{"compound": "CePt5", "space_group": "P6/mmm", "method": "DFT (r2SCAN)", "electrons per atom (filled shells, Ce 5d)": 2.0, "band centre from the Fermi level (filled shells, Ce 5d) [eV]": -3.42, "electrons per atom (filled shells, Ce 4f)": 1.2, "band centre from the Fermi level (filled shells, Ce 4f) [eV]": -0.45, "electrons per atom (filled shells, Pt 5d)": 8.9, "band centre from the Fermi level (filled shells, Pt 5d) [eV]": -3.43}
{"compound": "Pb2Cd(BO3)2", "space_group": "C2/m", "method": "DFT (r2SCAN)", "electrons per atom (filled shells, Pb 6s)": 1.9, "band centre from the valence band top (filled shells, Pb 6s) [eV]": -5.55, "electrons per atom (filled shells, Pb 6p)": 0.9, "band centre from the valence band top (filled shells, Pb 6p) [eV]": -3.30, "electrons per atom (filled shells, Cd 4d)": 9.9, "band centre from the valence band top (filled shells, Cd 4d) [eV]": -6.62}